Simulation summary

surface reaction CpH(ads) → Cp(ads) + H(ads) on TiN(100) with N/Ti termination
functional: rev-vdW-DF2
remark: not checked against measurements
surface reaction energy ΔE, each adsorbate in its own cell: -0.28 eV

amorphous-phase Hf2Si2O5N2, reaction Hf-O + H2O → Hf-OH + H-O of one molecule with one Hf-O bond, for cleavage of one typical 2.11 Å bond between the attacked Hf center with 4 O and 2 N ligands and a leaving O shared by 1 Si and 2 Hf at 97 and 100 degrees to that bond
functional: r2SCAN on r2SCAN+rVV10 geometries
remark: the same calculation in r2SCAN+rVV10 missed its lab check on reaction energies; a learned potential made the glass; other bonds change too; the search is unsure in glasses with a metal; the attacked bond doesn't fully break
overall reaction energy from the free gas molecule and guest-free glass to the product (negative if downhill): 0.20 eV